Q: What does r2SCAN meta-GGA give for oxygen vacancy near the a-HfO₂/a-Al₂O₃ interface (5.5 Å into the amorphous HfO₂ from interface 1, site bonded to 3 Hf, EF at the VBM of amorphous HfO₂, vs. O₂ molecules) (remark: one site in one model; not converged with the cell's size; a lower structure may be missing; not checked against measurements)?
A: The E_form(q = +2) is -0.55 eV.

Task: estimate the HSE06 hybrid DFT result for oxygen interstitial (O_i) in a-In-Ga-Zn-O with In:Ga:Zn = 1:1:4 (site stable as a peroxide at charge 0, O coordinated by Zn (2.00 Å) and In (2.20 Å), its partner O by Zn (1.97 Å) and Zn (1.99 Å), with EF at the CBM and the chemical potential taken from ½O₂) (remark: a learned potential made the glass; not checked against measurements, and a related check on crystals missed; a single hole may be bound too weakly; one site in one model; includes a lasting rearrangement of the glass; a lower form of another sort isn't counted).
Answer: E_form, charge state -1 0.07 eV

Task: estimate the HISS result for Te on Si's site near the interface of pseudomorphic Si0.75Ge0.25 on Si(001) (2.0 Å into the Si from interface 1, at a site bonded to 4 Si, Fermi level at the VBM of Si0.75Ge0.25, against trigonal Te and Si) (remark: one site in one model; not checked against measurements).
Answer: E_form(q = +2) 0.80 eV, E_form(q = +1) 1.52 eV and E_form(q = 0) 2.53 eV

Q: What does RPBE//rev-vdW-DF2 give for adsorbed Ni(PF₃) on the Ni-terminated δ-phase Ni₂Si(100) slab (lattice parameters b < a < c) with a preadsorbed PF₃ coverage of 1.9 nm⁻² (1.05 nm² surface supercell) (remark: the same calculation in rev-vdW-DF2 missed its lab check on clean surfaces)?
A: The formation energy relative to Ni(s), HF(g), PH₃(g) and H₂(g) is -2.13 eV and the change in E_ads with respect to the pristine surface (positive = less strongly bound) is 0.13 eV.